DFT results

Crystal, Space group, Theory, States at Fermi level with spin-orbit coupling [per eV per atom]
Ni2PdPt5, P1, r2SCAN, 1.03